Simulation summary

crystal & symmetry & case & experiment & theory & remark & result \\
\hline
beta-Si$_3$N$_4$ & P6$_3$/m, no. 176 & iridium substitutional on silicon & - & DD-RSH-CAM & spin-orbit coupling matters here, and is left out; less sure for a partly filled d or f shell; a charge may not be stable; the carriers may be the host's own & transition level above valence band (+2/+1) 0.23 eV; transition level below conduction band (+2/+1) 6.65 eV \\
ferroelectric TaLiO$_3$ & - & argon in an interstitial position & - & HSE06 & the carriers may be the host's own; a lower state may be missing; the guest may have taken a host atom's site; a charge may not be stable; the host's gap is unsure; this method missed its lab check & transition level above valence band (+4/+3) 1.26 eV; transition level below conduction band (+4/+3) 4.22 eV; transition level above valence band (+3/+2) 1.48 eV; transition level below conduction band (+3/+2) 4.01 eV \\
free-standing single layer of 1T-HfSe$_2$ with one adsorbed selenium atom & - & - & - & r²SCAN+rVV10 + SOC & one charge is never the lowest in HSE06 (negative U); such values missed their lab check & transition level above valence band (+2/+1) -0.64 eV; transition level below conduction band (+2/+1) 1.42 eV; transition level relative to the vacuum level (+2/+1) -6.35 eV; transition level above valence band (+1/0) -0.67 eV; transition level below conduction band (+1/0) 1.46 eV; transition level relative to the vacuum level (+1/0) -6.39 eV \\
ZrO2 & Pca21 & Ir on Zr's site & - & DD-RSH-CAM & spin-orbit coupling matters here, and is left out; less sure for a partly filled d or f shell & transition level above valence band (+2/+1) 1.67 eV; transition level below conduction band (+2/+1) 4.79 eV; transition level above valence band (+1/0) 2.36 eV; transition level below conduction band (+1/0) 4.11 eV; transition level above valence band (0/-1) 3.15 eV; transition level below conduction band (0/-1) 3.32 eV \\
β-Ga$_2$O$_3$ & C2/m, no. 12 & copper in an interstitial position & - & HSE06 + a hydrogenic model with r²SCAN's band mass & a lower state may be missing; less sure for a partly filled d or f shell; the host's gap may be too narrow; this method missed its lab check & transition level above valence band (+1/0) 4.19 eV; transition level below conduction band (+1/0) 0.03 eV \\
diamond cubic Si & - & platinum–tin complex (Pt$_{Si}$–Sn$_{Si}$), total spin moment of 0 μB in the +2 charge state and 1 μB in the +1 charge state & - & HSE06 & - & transition level above valence band (+2/+1) 0.04 eV; transition level below conduction band (+2/+1) 1.10 eV \\
intralayer Te interstitial in free-standing monolayer 2H-MoTe$_2$ & - & - & - & r²SCAN+rVV10 + SOC & such values missed their lab check & transition level above valence band (+2/+1) -0.38 eV; transition level below conduction band (+2/+1) 1.42 eV; transition level relative to the vacuum level (+2/+1) -5.33 eV \\
free-standing 2H-MoS$_2$ monolayer with an adsorbed Te atom & - & - & - & rev-vdW-DF2 & such values missed their lab check & transition level above valence band (+1/0) -0.19 eV; transition level below conduction band (+1/0) 1.92 eV; transition level relative to the vacuum level (+1/0) -6.35 eV; transition level above valence band (0/-1) 2.08 eV; transition level below conduction band (0/-1) -0.36 eV; transition level relative to the vacuum level (0/-1) -4.08 eV \\
sinoite (Si$_2$ON$_2$) & - & fluorine substitutional on oxygen & - & G0W0@r²SCAN + r²SCAN relaxation energies & the carriers may be the host's own; the host's gap may be too narrow; the carriers probably lie mostly on the host's atoms; not converged with the cell's size; not checked against measurements & transition level above valence band (+1/-1) 4.42 eV \\
an extra In atom in organosilicate glass (SiCOH) with two methyl groups to three Si & - & mean over cells' lowest sites & - & PBEsol on r²SCAN geometries & not checked against measurements; the glass is a bond-switching model & transition level above valence band (+1/0) 4.31 eV \\
Ge4Se3S & P-1 & La on Ge's site, an ordered alloy, on the 2i site with 1 S + 2 Se neighbours at a mean 2.53 Å & - & HSE06 + a hydrogenic model with r²SCAN's band mass & less sure for a partly filled d or f shell; this method missed its lab check & transition level above valence band (+1/0) 1.45 eV; transition level below conduction band (+1/0) 0.01 eV \\
extra aluminum atom in H-free silicon oxycarbide glass containing 9% C & - & ground-state site in each structural model, averaged over models & - & PBEsol on r²SCAN geometries & not checked against measurements; the glass is a bond-switching model & transition level above valence band (+3/+1) 1.20 eV; transition level above valence band (+1/0) 2.74 eV \\
rutile SnO$_2$ & - & niobium substitutional on tin & - & DD-RSH-CAM & less sure for a partly filled d or f shell; the host's gap may be too wide; this method missed its lab check & transition level above valence band (+1/0) 3.99 eV; transition level below conduction band (+1/0) 0.16 eV \\
4H-SiC & - & selenium substitutional on carbon, at the h site of C, total magnetic moment 0 μ_B for q = +2 and 1 μ_B for q = +1 & - & DD-r²SCAN & - & transition level above valence band (+2/+1) 2.60 eV; transition level below conduction band (+2/+1) 0.91 eV \\
diamond-cubic Ge & Fd$\bar{3}$m, no. 227 & substitutional cobalt, most stable geometry for each charge state & Ge (Fd-3m): defect level above the valence band 0.25 eV (for Co, 300 K, acceptor) & HSEsol & - & transition level above valence band (0/-1) 0.11 eV; pressure coefficient of the transition level's height above the valence band (0/-1) 7 meV/GPa; pressure coefficient of the transition level's depth below the conduction band (0/-1) 42 meV/GPa \\
N on O's site in amorphous In-Zn oxide (In:Zn = 1:1) & - & at an O site originally bonded to Zn at 1.93 Å, In at 2.11 Å, In at 2.13 Å, In at 2.62 Å & - & HSE06 & a learned potential made the glass; not checked against measurements, and a related check on crystals missed; one site in one model & transition level above valence band (+1/-1) 1.27 eV \\